DFT results

TiSn₃S₅Se₃ [P1], neutral vacancy on the Sn sublattice (site 1 of 3), cell size N_atoms = 24
functional: rVV10
remark: doubtful: the average over energy may be far from the value at the Fermi level itself, and can even change the other way
electronic density of states near the Fermi level (within about 0.4 eV): 0.337 states/eV per atom